When Bi1 Ge2 Sb3 Te8 [R3m, #160] (+1% (0001) biaxial strain) is calculated with LDA, the electronic DOS in a window of about ±0.4 eV centered on the Fermi energy is 0.422 states/eV per atom. We ran PBE+D3(BJ) on ordered In0.25Ga0.75S [P3m1, #156] and found that its orientationally averaged effective hole mass (harmonic average) is 0.379 m_e. When Co1 F4 Ni1 [Cmmm, #65] (+3.6% (001) biaxial strain) is calculated with PBE, the calculated energy band gap is 0.4 eV. We ran r2SCAN+D3(BJ) on ordered GaSe0.25S0.75 [P3m1, #156] (-0.8% (0001) biaxial strain) and found that its calculated minimum direct band gap is 2.174 eV. We ran HSE06 on SiGe [P21/m] (+2% biaxial strain in the (001) plane, other dimensions held) and found that its calculated energy band gap is 1.0 eV. Measurements on Si0.5Ge0.5 (alloy, amorphous) find an optical gap of 1.45 eV (film, hydrogenated a-Si,Ge:H, about 50 at.% Ge, glow discharge, Tauc plot). When NiCu3 [Cmmm] (at 3 GPa) is calculated with AM05, the V/N is 11 Å³ per atom. We ran PBEsol on Hf1 O5 W1 [Pmn21, #31] (-1% (010) biaxial strain) and found that its calculated energy band gap is 0.9 eV. When SnSi5C3Ge3 [Cm] is calculated with SevenNet-0 (machine-learned potential) (remark: without LO-TO splitting), the top zone-centre optical mode is 726 cm-1. We ran PBE on LuCrSn4 [Cmmm] and found that its enthalpy of formation is -0.1 eV/atom. We ran PBE on Al1 Pr1 Sn1 [I41md, #109] (-3% (001) biaxial strain) and found that its net magnetic moment μ is 0.8 Bohr magnetons per atom. We ran HSE06 on HfTiO4 [C2/m] (+3% biaxial strain in the (010) plane) and found that its calculated minimum direct band gap is 4.404 eV. When ordered PdGe0.25Si0.75 [R3, #146] is calculated with SevenNet-l3i5 (machine-learned potential), the lowest optical-branch frequency at the BZ center (negative for an imaginary mode) is 68.06 cm-1.